Crystal; Case; Functional; Remark; Result
vacuum-separated Hf0.5Zr0.5O2 (001) slab containing 6 cation layers and constructed from the monoclinic structure (space group P21/c); Hf and Zr in alternate planes, 2×1 cell, bare, doped with 2 Y for Hf and 1 O vacancy per 53 Å² cell, dopants in the middle layers; PBEsol on r2SCAN+rVV10 geometries; not checked against measurements; solution energy (taking up bixbyite Y2O3 and giving off monoclinic HfO2) 0.531 eV per Y
a free-standing (010) film of 6 cation layers cut from polar orthorhombic (Pca21) ZrO2; polar axis c, 2×1 cell, bare, doped with 2 Y for Zr and 1 O vacancy per 54 Å² cell, dopants in the outermost cation layer; LDA on r2SCAN+rVV10 geometries; not checked against measurements; "solution energy (taking up bixbyite Y2O3 and giving off monoclinic ZrO2) -0.192 eV per Y; change on doping in the vacuum-level step (face near the dopants minus far face) -1.40 eV"
free-standing (111) slab of polar orthorhombic (Pca21) HfO2 with 6 cation layers; polar axis c, with 1 × (OH⁻ added on the positive face and H⁺ added on the negative face), doped with 2 Y for Hf and 1 O vacancy per 45 Å² cell, dopants in the outermost cation layer at the polarization's negative face; PBEsol on r2SCAN+rVV10 geometries; "not checked against measurements; includes a lasting rearrangement of the host"; solution energy (taking up bixbyite Y2O3 and giving off monoclinic HfO2) -0.453 eV per Y